Computed values

We ran LDA on LaCo3B in Pm-3m and found that its atomic volume is 12.3 Å³/atom.
When AgMo3 in Pm-3n is calculated with r2SCAN (remark: doubtful: it includes the strain energy of another functional's geometry), the formation energy from the elements is 0.44 eV per atom.